ScZrBi [P4/nmm] / r2SCAN / 11 component of the elastic stiffness tensor in Voigt notation: 99.8 GPa / 12 component of the elastic stiffness tensor in Voigt notation: 68.1 GPa / 13 component of the elastic stiffness tensor in Voigt notation: 62.5 GPa / 33 component of the elastic stiffness tensor in Voigt notation: 156 GPa / 44 component of the elastic stiffness tensor in Voigt notation: 30.2 GPa / 66 component of the elastic stiffness tensor in Voigt notation: 66.8 GPa
BaAg2TiSe3S [P1] / r²SCAN+rVV10 / 44 component of the elastic stiffness tensor in Voigt notation: 17.5 GPa / 55 component of the elastic stiffness tensor in Voigt notation: 19.4 GPa / 66 component of the elastic stiffness tensor in Voigt notation: 13.2 GPa / 14 component of the elastic stiffness tensor in Voigt notation: -0.7 GPa / 15 component of the elastic stiffness tensor in Voigt notation: 4.2 GPa / 16 component of the elastic stiffness tensor in Voigt notation: -3.5 GPa
Ta6Nb2Au [C2/m] / r2SCAN / 46 component of the elastic stiffness tensor in Voigt notation: -8.6 GPa
Bi3SbSe3 [P21/m] / r²SCAN+rVV10 / 46 component of the elastic stiffness tensor in Voigt notation: 6.2 GPa